We ran DFT (PBEsol) on γ''-NbNi3 in No. 139 (+1.5% biaxial strain in (001), no Poisson relaxation) and found that its density of electronic states g(E) within roughly 0.2 eV on either side of the Fermi level is 0.435 states/eV per atom, its average electron speed at the Fermi level is 3.911 10⁵ m/s, its E_strain is 7.724 meV atom⁻¹ and its mean in-plane stress σ_∥ (positive = tensile) is 7.305 GPa.
We ran HSE06 hybrid DFT on tetragonal HgCoC4N4Se4 in No. 82 (+1.6% biaxial strain in (001), no Poisson relaxation) and found that its magnetic moment per atom is 0.21 μB per atom.
When Ag2ZnSiS4 in I-4 (-4.5% biaxial strain in the (001) plane) is calculated with r2SCAN meta-GGA, the V/N is 20.1 Å3/atom.
We ran PBEsol+D3 on tetragonal SrLiTeF in No. 129 and found that its C33 is 63.50 GPa, its C44 is 35.15 GPa, its ν_VRH is 0.251, its aggregate compressional wave velocity V_P is 4.203 km s⁻¹, its polycrystalline shear wave velocity is 2.424 km s⁻¹ and its Θ_D (elastic) is 290.4 K.
We ran AM05 on cubic V6NiPd in No. 200 and found that its density of electronic states g(E) within roughly 0.2 eV on either side of the Fermi level is 1.535 states/eV per atom.
When CuZrF6 in P-3 is calculated with HSE06 hybrid DFT, the magnetic moment per atom is 0.12 μB per atom.
When an atomically thin sheet of nickel monoxide (NiO) (using the SnO cell parameters) is calculated with DFT (PBEsol), the work function is 5.01 eV.
When Ga2Al2NAs3 in P-4m2 (+1.5% biaxial strain in the (001) plane) is calculated with DFT (PBEsol), the V/N is 19.7 Å3/atom.
We ran DFT (PBEsol) on tetragonal Pd6AuAg in No. 123 (using the Pd6AuCu cell parameters) and found that its C44 is 102.9 GPa, its ν_VRH is 0.364, its aggregate compressional wave velocity V_P is 4.917 km s⁻¹, its polycrystalline shear wave velocity is 2.271 km s⁻¹ and its Θ_D (elastic) is 312.6 K.
We ran r2SCAN+D4 on triclinic C4H6O2Se2 in No. 2 and found that its V/N is 11.5 Å3/atom.
When orthorhombic Sr4AgCu3 in No. 25 (under uniaxial strain of +0.5% in the [100] direction) is calculated with DFT (PBEsol), the density of electronic states g(E) within roughly 0.2 eV on either side of the Fermi level is 0.551 states/eV per atom, the E_strain is 0.030 meV atom⁻¹ and the uniaxial tensile stress (negative in compression) is 0.145 GPa.
We ran r2SCAN+SOC on rhombohedral CuInSn6 in No. 148 (under uniaxial strain of -1.2% in the [1-100] direction) and found that its density of electronic states g(E) within roughly 0.2 eV on either side of the Fermi level is 0.476 states/eV per atom.